Compound & Space group & Theory & Remark & Result \\
\hline
rhombohedral Mg$_{6}$HgSe$_{3}$Te$_{4}$ & R3m & DFT-PBEsol & - & hole mass (harmonic mean over directions) 0.242 m_e \\
tetragonal MgSc$_{2}$GeN$_{4}$ & I$\bar{4}$2m & DFT-r2SCAN & - & hole mass (harmonic mean over directions) 3.834 m_e \\
rhombohedral Sc$_{2}$ZnGeO$_{6}$ & R3 & DFT (LDA) & - & hole mass (harmonic mean over directions) 1.500 m_e \\
monoclinic PoTeCl$_{2}$ & C2/m & rVV10 & doubtful & hole mass (harmonic mean over directions) 1.833 m_e \\
orthorhombic Fr$_{2}$Cs$_{6}$Te$_{3}$Se & Fmm2 & DFT-r2SCAN & doubtful & hole mass (harmonic mean over directions) 2.007 m_e \\
cubic Rb$_{3}$VO$_{4}$ & P$\bar{4}$3m & DFT-r2SCAN & doubtful & hole mass (harmonic mean over directions) 2.539 m_e \\
rhombohedral RbN$_{3}$ & R$\bar{3}$m & DFT-PBEsol & doubtful & hole mass (harmonic mean over directions) 2.187 m_e \\
rhombohedral RbTlSn$_{2}$Cl$_{6}$ & R3 & DFT-PBEsol & - & hole mass (harmonic mean over directions) 0.534 m_e; shear modulus (Hill average) 2.70 GPa; Young's modulus (Hill average) 7.54 GPa; elastic constant C11 20.10 GPa; elastic constant C12 15.50 GPa \\
Na2LaBiSe2S2 & P2/m & SOGGA & - & hole mass (harmonic mean over directions) 0.502 m_e \\
Rb2YSbTe4 & P2/m & DFT-r2SCAN & doubtful & hole mass (harmonic mean over directions) 0.432 m_e \\
monoclinic LaLu$_{3}$N$_{2}$Se$_{2}$F$_{2}$ & Cm & DFT-r2SCAN & - & hole mass (harmonic mean over directions) 0.755 m_e; highest zone-centre vibration of the computed cell 596.7 cm⁻¹; energy of mixing from La2NSeF and Lu2NSeF in the C2/m structure 52.96 meV/atom \\
rhombohedral AgNa$_{2}$YCl$_{6}$ & R3 & DFT-PBEsol & doubtful & hole mass (harmonic mean over directions) 3.201 m_e \\
SrZnOTe & P63mc & LMBJ & - & hole mass (harmonic mean over directions) 0.429 m_e \\
cubic ordered Sr$_{0.25}$Ca$_{0.75}$O & P$\bar{4}$3m & DFT-PBEsol & doubtful & hole mass (harmonic mean over directions) 3.119 m_e \\
orthorhombic Cd$_{3}$ZnTeS$_{3}$ & Pmm2 & TASK & doubtful & hole mass (harmonic mean over directions) 0.392 m_e \\
cubic Zn$_{6}$SnO$_{8}$ & Fm$\bar{3}$m & LDA+U & doubtful & hole mass (harmonic mean over directions) 0.974 m_e \\